Computed values

Ba$_2$Y$_2$O$_5$ [C2/m, #12], Cu interstitial defect ($\mathrm{Cu_{i}}$); r²SCAN, against HSE06's band edges; acceptor ionisation energy (E$_A$ − E$_V$): 3.77 eV; distance of the deepest charge transition level from the closer band edge: 0.91 eV
forsterite (Mg2SiO4) [Pnma], In on Si's site; r²SCAN, against HSE06's band edges; acceptor ionisation energy (E$_A$ − E$_V$): 2.23 eV; distance of the deepest charge transition level from the closer band edge: 2.23 eV
Cu2In2TeS3 [C2], interstitial O; r²SCAN, against HSE06's band edges; acceptor ionisation energy (E$_A$ − E$_V$): 0.36 eV; distance of the deepest charge transition level from the closer band edge: 0.36 eV
ZnIn$_4$P$_4$S [R3m, #160], As incorporated on the S sublattice (AsS); a hydrogen-like model (on r²SCAN+rVV10's band mass) (remark: a hydrogen-like estimate); acceptor ionisation energy (E$_A$ − E$_V$): 0.05 eV; distance of the deepest charge transition level from the closer band edge: 0.05 eV
alpha-Mg$_2$C$_3$, N interstitial defect ($\mathrm{N_{i}}$); r²SCAN, against HSE06's band edges; acceptor ionisation energy (E$_A$ − E$_V$): 1.64 eV; distance of the deepest charge transition level from the closer band edge: 0.78 eV
CuAu-ordered InGaSb$_2$, Zn incorporated on the In sublattice (ZnIn); a hydrogen-like model (on r²SCAN+rVV10's band mass) (remark: a hydrogen-like estimate); acceptor ionisation energy (E$_A$ − E$_V$): 0.02 eV; distance of the deepest charge transition level from the closer band edge: 0.02 eV
MgIn$_2$SnAs$_4$ [I-42m, #121], Si incorporated on the As sublattice (SiAs); r²SCAN+rVV10, against HSE06's band edges; acceptor ionisation energy (E$_A$ − E$_V$): 0.26 eV; distance of the deepest charge transition level from the closer band edge: 0.26 eV; defect emission peak energy: 0.59 eV; classical capture barrier: 1.23 eV
zincblende GeSi [F-43m, #216], Cr incorporated on the Si sublattice (CrSi); r²SCAN, against HSE06's band edges; acceptor ionisation energy (E$_A$ − E$_V$): 0.69 eV; distance of the deepest charge transition level from the closer band edge: 0.41 eV
GaGeO$_3$ [P-31m, #162], Mg incorporated on the Ga sublattice (MgGa); r²SCAN, against HSE06's band edges; acceptor ionisation energy (E$_A$ − E$_V$): 0.85 eV; distance of the deepest charge transition level from the closer band edge: 0.85 eV; defect emission peak energy: 1.92 eV; classical capture barrier: 0.80 eV
AgZn$_3$InS$_5$ [P1, #1], Na interstitial defect ($\mathrm{Na_{i}}$); r²SCAN, against HSE06's band edges; acceptor ionisation energy (E$_A$ − E$_V$): 2.40 eV
BiSb$_7$Te$_{12}$ [C2/m, #12], Sn incorporated on the Sb sublattice (SnSb); a hydrogen-like model (on r²SCAN+rVV10's band mass) (remark: a hydrogen-like estimate); acceptor ionisation energy (E$_A$ − E$_V$): 0.00 eV; distance of the deepest charge transition level from the closer band edge: 0.00 eV
Mg4TeSe2S [P-4m2], P on Se's site; r²SCAN+rVV10, against HSE06's band edges; acceptor ionisation energy (E$_A$ − E$_V$): 0.91 eV; distance of the deepest charge transition level from the closer band edge: 0.91 eV; defect emission peak energy: 1.41 eV; classical capture barrier: 0.92 eV
Sc$_3$IrO$_6$ [R-3, #148], Be interstitial defect ($\mathrm{Be_{i}}$); r²SCAN, against HSE06's band edges; acceptor ionisation energy (E$_A$ − E$_V$): 1.43 eV; distance of the deepest charge transition level from the closer band edge: 1.68 eV
InS [Pnnm], Na on In's site; r²SCAN, against HSE06's band edges; acceptor ionisation energy (E$_A$ − E$_V$): 0.99 eV; distance of the deepest charge transition level from the closer band edge: 0.99 eV
SnGe$_7$Te$_8$ [R3m, #160], K incorporated on the Ge sublattice (KGe); a hydrogen-like model (on r²SCAN+rVV10's band mass) (remark: a hydrogen-like estimate); acceptor ionisation energy (E$_A$ − E$_V$): 0.00 eV; distance of the deepest charge transition level from the closer band edge: 0.00 eV
CdZn$_4$Te$_5$ [P3m1, #156], P incorporated on the Te sublattice (PTe); r²SCAN+rVV10, against HSE06's band edges; acceptor ionisation energy (E$_A$ − E$_V$): 0.31 eV; distance of the deepest charge transition level from the closer band edge: 0.31 eV; defect emission peak energy: 1.43 eV; classical capture barrier: 4.55 eV